Computed values

When NdBeB2ON3 (P31c) is calculated with TASK (remark: 4f levels left out), the theoretical smallest vertical gap minus fundamental gap at the TASK level is 0.10 eV. We ran TASK on orthorhombic LiBC (lithium borocarbide) (Cmce) and found that its theoretical smallest vertical gap minus fundamental gap at the TASK level is 0.67 eV. We ran TASK on Be2BPN4 (I-4) and found that its theoretical smallest vertical gap minus fundamental gap at the TASK level is 0.00 eV. When cubic BaSrMgMoO6 (F-43m) is calculated with TASK, the theoretical smallest vertical gap minus fundamental gap at the TASK level is 0.06 eV. We ran TASK on Y2Si2O7 (Fd-3m) and found that its theoretical smallest vertical gap minus fundamental gap at the TASK level is 0.09 eV. When La3GaSe6 (Cmc21) is calculated with TASK, the theoretical smallest vertical gap minus fundamental gap at the TASK level is 0.04 eV. We ran TASK on tetragonal BaMg2Ga2N4 (P4/m) and found that its theoretical smallest vertical gap minus fundamental gap at the TASK level is 0.00 eV. When tetragonal LiB2PN4 (I-42m) is calculated with TASK, the theoretical smallest vertical gap minus fundamental gap at the TASK level is 0.21 eV.